| Formula | Symmetry | Case | Functional | Remark | E_f [eV] |
|---|---|---|---|---|---|
| ordered InAs0.2Sb0.8 | No. 8 | V_In^{0} (site 2 of 5), 30-atom cell, from the pure elements | DFT-HSE06 | doubtful: it includes the strain energy of another functional's geometry | 3.32 |
| MgPd4Sb | C2/m | neutral Mg vacancy, 36-atom cell, from the pure elements | DFT-r2SCAN | doubtful: it includes the strain energy of another functional's geometry | 1.88 |
| Sc6ZrSe8 | I4/mmm | neutral Se vacancy (5-fold site), 30-atom cell, from the pure elements | DFT-PBEsol | doubtful | 3.77 |
| calcium yttrium hafnium arsenide Ca3YHf2As6 | No. 12 | V_Hf^{0}, 36-atom cell, from the pure elements | rMS-RPBEl | doubtful: it includes the strain energy of another functional's geometry | 6.15 |
| Zr2Sn2S3Se5 | No. 156 | Sn_Se^{0} (site 5 of 5), 36-atom cell, from the pure elements | SevenNet-l3i5 (machine-learned potential) | doubtful: it includes the strain energy of another functional's geometry | 2.48 |
| SrZnB2O5 | No. 5 | Zn_i^{0}, 27-atom cell, from the pure elements | TM | doubtful: it includes the strain energy of another functional's geometry | 2.31 |
| WSTe | No. 187 | S_W^{0} (next to 6 S), 24-atom cell, from the pure elements | rVV10 | - | 4.08 |
| hafnium iron germanide HfFe2Ge | No. 225 | V_Hf^{0}, 32-atom cell, from the pure elements | r2SCAN+rVV10 | doubtful: it includes the strain energy of another functional's geometry | 2.22 |
| Zr5In3 intermetallic | No. 193 | V_Zr^{0} (8-fold site), 32-atom cell, Zr-rich | PET-OMAD-S (machine-learned potential) | - | 1.92 |
| CaCuIn intermetallic | No. 157 | Cu_In^{0}, 27-atom cell, from the pure elements | r2SCAN-L | doubtful: it includes the strain energy of another functional's geometry | 0.92 |
| In4Al3As4Sb3 | No. 8 | V_In^{0} (next to 3 As and 1 Sb), 42-atom cell, from the pure elements | PET-OMat-S (machine-learned potential) | - | 1.36 |
| Ge3Si4 | No. 166 | V_Si^{0} (site 4 of 4), 42-atom cell, Si-rich | SOGGA11 | doubtful: it includes the strain energy of another functional's geometry | 2.24 |